F$_{6}$HfNb [Fm$\bar{3}$m, No. 225] was studied in PBEsol (remark: doubtful: a missing or small moment may come from starting with too little spin, or none), where its volume equals 17.6 Å³/atom.
ScSb3Se4Te2 [Pm] was studied in rVV10 (remark: doubtful), where its mean electron mass equals 0.17 m_e.
ordered CaHf0.5Zr0.5Sb1.5P0.5 [Pm, #6] was studied in r2SCAN, where its mean distance from Sb to its 6 nearest neighbours equals 3.021 Å and its mean distance from P to its 6 nearest neighbours equals 2.870 Å.
Within LDA, V2O [P-3m1] is found to have a volume of 10.0 Å³/atom.
GaIn$_{4}$PSb$_{4}$ [R3m, No. 160] was studied in SevenNet-l3i5 (machine-learned potential), where its elastic constant C44 equals 13.19 GPa, its Poisson's ratio (Hill average) equals 0.338, its Vickers hardness (empirical estimate) equals 2.122 GPa, its longitudinal speed of sound in a polycrystal equals 3.315 km/s, its transverse speed of sound in a polycrystal equals 1.642 km/s and its elastic Debye temperature equals 170.4 K.
Sc$_{2}$Te [P4/nmm, No. 129] was studied in r2SCAN (remark: doubtful: it relaxed to a cell whose proportions differ from the given one's by over 8%), where its lowest optical phonon at the zone centre (negative if imaginary) equals 56.07 cm⁻¹.
Within HSE06+D3, Br$_{5}$ILi$_{2}$Te [Cm, No. 8] is found to have a volume of 29.9 Å³/atom.
Within PBEsol, Ag$_{2}$Au$_{2}$BaCa [P$\bar{3}$m1, No. 164] is found to have a phonon-limited resistivity at 300 K of 14.6 μΩ cm.
ScIn2N3 [P-3m1] was studied in PET-OMat-S+D3(BJ) (machine-learned potential), where its energy of formation equals -0.61 eV/atom.
Ba$_{2}$Cd$_{2}$In [Immm, No. 71] was studied in HSEsol, where its volume equals 33.6 Å³/atom.
Cs2KYCl6 [Fm-3m] was studied in optB88-vdW, where its calculated band gap equals 5.19 eV.
Within r²SCAN+D3(BJ)-ATM, ordered Ga$_{0.75}$Al$_{0.25}$N [R3m, No. 160] is found to have a volume of 11.1 Å³/atom.
Au$_{2}$CaSrZn [Imm2, No. 44] was studied in AM05, where its density of states within about 0.2 eV of the Fermi level equals 0.476 states/eV per atom.
Within rVV10, SbSe [P$\bar{3}$m1, No. 164] is found to have a lowest optical phonon at the zone centre (negative if imaginary) of 19.00 cm⁻¹.
Within r2SCAN, CuHg$_{5}$ [P4/mmm, No. 123] is found to have a lowest optical phonon at the zone centre (negative if imaginary) of -25.92 cm⁻¹.
Tl3SeCl [C2/m] was studied in HSE06, where its calculated band gap equals 0.68 eV.
Within r2SCAN, GaZn$_{2}$Zr [I4/mmm, No. 139] is found to have a density of states within about 0.2 eV of the Fermi level of 0.526 states/eV per atom and a mean Fermi velocity of 5.807 10⁵ m/s.
AgInSr [Imm2, No. 44] ((001) in-plane biaxial strain of -1.5%) was studied in PET-OMAD-S (machine-learned potential), where its lowest optical phonon at the zone centre (negative if imaginary) equals 48.56 cm⁻¹.
NTaTi [P4/nmm, No. 129] was studied in HSE06, where its calculated band gap equals 0.00 eV.
Ga$_{3}$La$_{2}$Pt [Imm2, No. 44] was studied in HSE06, where its volume equals 23.6 Å³/atom.
Within PBEsol, AuH$_{2}$K [R$\bar{3}$m, No. 166] is found to have an energy of formation of -0.19 eV/atom.
Cl$_{4}$La$_{4}$SSe$_{3}$ [Pm, No. 6] was studied in SevenNet-l3i5 (machine-learned potential), where its volume equals 25.2 Å³/atom.
Within PBEsol, CuFSeSr [P4/nmm, No. 129] (under uniaxial strain of +1% in the [110] direction) (remark: without LO-TO splitting) is found to have a top optical phonon of 304 cm-1.
AlB$_{4}$N$_{5}$ [I$\bar{4}$m2, No. 119] (under uniaxial strain of -2% in the [110] direction) was studied in PBEsol, where its volume equals 6.6 Å³/atom.